DFT results

Cu4In3Ga5 (P4/mbm, #127) was studied in PBEsol, where its volume equals 16.8 Å³/atom. Within r2SCAN+rVV10, CaTa2F12 (P21, #4) is found to have a net magnetic moment of 0.00 μB/atom. The (110) facet of TlCuO2 (Cmcm, #63) (against: TiO2) was studied in r2SCAN+rVV10, where its semilocal ionisation energy equals 4.52 eV and its semilocal electron affinity equals 4.17 eV. Within r²SCAN, TaN (R-3m, #166) is found to have a density of 15.07 g/cm³, a cohesive energy of 7.63 eV/atom and a states at Fermi level of 0.129 per eV per atom. Measurements on TaN (hexagonal, P-62m) find a cohesive energy of 7.8 eV per atom (atomization enthalpy at 298 K, thermochemical cycle). Measurements on TaN (phase not stated) find a density of 13.7 g/cm³. NaLi3V4O12 (C2, #5) was studied in r²SCAN, where its formation energy equals -2.53 eV/atom. Within r²SCAN, YSnO2F (P4/nmm) is found to have a shear modulus of 39 GPa and a Young's modulus of 96 GPa. BaTeCl (Cmce, #64) was studied in HSE06, where its calculated least direct gap equals 2.12 eV and its calculated band gap with spin-orbit coupling equals 1.45 eV. LiMo2N3 (P6322) was studied in r²SCAN, where its formation energy equals -0.79 eV/atom. Within RPBE, the (0001) facet of Fe2Pt3Al (P-3m1, #164) (slab: large) is found to have an adsorption energy of O by RPBE of 1.09 eV. ReIr4 (I4/m, #87) was studied in r²SCAN, where its formation energy equals -0.11 eV/atom. Within r²SCAN, the (100) surface of Li2CaAl2O2N2 (P42/m) (remark: may be polar) is found to have a surface energy of 1.95 J/m2. YPaO4 (C2/m, #12) was studied in r²SCAN, where its volume equals 12.9 Å³/atom. The (010) surface of YRh2B2 (Fddd) was studied in r²SCAN, where its surface energy equals 1.75 J/m2. Cd7InP16 (P1, #1) (treated as non-magnetic) was studied in r2SCANh, where its calculated band gap equals 1.06 eV. Sc4Ge7Cl (Cmcm, #63) was studied in PBEsol, where its formation energy equals -0.81 eV/atom. Within r²SCAN, the (111) facet of Rb2GeW3O12 (P4332, #212) (remark: may be polar) is found to have a surface energy of 0.96 J/m2. Within r2SCAN+rVV10, Ti13W2O32 (Fmmm, #69) is found to have a volume of 10.6 Å³/atom. Cs2HgSnS4 (Pbca, #61) was studied in r2SCAN+rVV10, where its volume equals 33.8 Å³/atom. Within r²SCAN, the (112) surface of PdCd15Ge8Si8P32 (P-4) (remark: may be polar) is found to have a surface energy of 0.84 J/m2. Be5TiN4 (Pnnm, #58) was studied in r²SCAN, where its net magnetic moment equals 0.00 μB/atom. Cd16Ge15RuN32 (P1, #1) was studied in r2SCANh, where its density equals 6.82 g/cm³ and its energy above competing phases equals 50 meV/atom. Nb4MoGe5Sb5 (P4/nmm, #129) was studied in r²SCAN, where its formation energy equals -0.29 eV/atom. Within r²SCAN, SrGa4 (I4/mmm, #139) is found to have a net magnetic moment of 0.00 μB/atom. SrAg4PdAl4Si4O18 (I41/amd, #141) was studied in HSE06, where its calculated band gap equals 3.47 eV.